DFT results

Crystal	Space group	System	Method	Computed energy gap [eV]
PtBaS	P6<sub>3</sub>/mmc	-	mTASK	0.00
Ba2H3Br	P-3m1	-	DD-r²SCANH	4.06
Sn<sub>2</sub>Ir<sub>2</sub>Mg	P-3m1	-	LDA (VWN)	0.00
SnGe<sub>4</sub>Si	Imm2	-	HSE	0.52
ordered CGe<sub>0.5</sub>Si<sub>3.5</sub>	R3m	-	HISS	0.00
W<sub>2</sub>MgBaO<sub>8</sub>	I-4m2	-	r²SCAN	4.54
MgSnSeO6	P312	-	DD-RSH-CAM	5.62
MoRu<sub>2</sub>Nb<sub>3</sub>	Amm2	-	r²SCAN	0.00
ordered AgInSe<sub>0.5</sub>S<sub>0.5</sub>Te	C2	-	evGW@r²SCAN	0.95
alpha-WCl<sub>6</sub>	-	under 4 GPa	revM11	7.21
RbSnGaF₆	P1	at the lattice parameters of RbSnAlF₆	HSE	5.70
GaB2N2P	P3m1	-	HISS	0.00